DFT results

gas-phase dissociative electron attachment e⁻ + Mo(iPrCp)H2 → MoH2⁻ + iPrCp by PBE0-D3(BJ)//ωB97X-D3(BJ) (remark: not checked against measurements) → thermochemical reaction threshold ΔE(0 K) 2.38 eV